Crystal & Symmetry & Case & Functional & Remark & Result & observed \\
\hline
antifluorite Rb2Se & Fm-3m & - & PBE+SOC & - & calculated band gap 1.75 eV & - \\
Pb$_9$Si$_7$ & Cm, #8 & - & PET-MAD-S 1.6 (machine-learned potential) & without LO-TO splitting & highest zone-center phonon frequency 400 cm-1 & - \\
ordered Sn$_{0.5}$Ge$_{1.5}$SiN$_4$ & Pm, #6 & under uniaxial strain of +0.8% in the [010] direction & DFT (PBEsol) & - & calculated band gap 2.14 eV & - \\
ThPb & Pm$\bar{3}$m, #221 & - & PET-MAD-S 1.6 (machine-learned potential) & - & formation energy -0.43 eV/atom & - \\
1T-HfS$_2$ & - & - & r2SCAN+D3(BJ)-ATM & - & static dielectric constant 25.2 & static permittivity = 23.1 (in the basal plane, infrared reflectivity) \\
NbMoO5 & I4mm & at 5 GPa & DFT (PBEsol) & - & lattice constant a 5.197 Å; lattice constant c 9.061 Å; density 3.649 g/cm³; mean distance to the nearest neighbour 1.845 Å; mean distance from the Nb site to its 5 nearest neighbours 1.905 Å & - \\
Co$_3$NiSi$_8$ & Cmmm, #65 & (001) plane strained biaxially by -1.5% & GFN1-xTB (tight binding) & - & volume 13.7 Å³/atom & - \\
TiMoN$_2$ & P$\bar{6}$m2, #187 & under 3 GPa pressure & DFT (PBEsol) & - & lowest optical phonon at the zone centre (negative if imaginary) 250.3 cm⁻¹ & - \\
zinc-blende ZnS & F-43m & -2.4% biaxial strain in the (001) plane & WC & - & calculated band gap 2.06 eV & unstrained ZnS (β, F-43m): band gap = 3.54 eV (300 K) \\
CoNi3W8 & Pm-3m & - & DFT (PBE) & - & volume 16.1 Å³/atom & - \\
Sc2BiAlO6 & R3 & - & r2SCANh & - & calculated band gap 3.60 eV & - \\
ordered W$_{0.25}$Mo$_{0.75}$Se$_2$ & P$\bar{6}$m2, #187 & - & TASK & - & calculated smallest direct gap 1.440 eV & - \\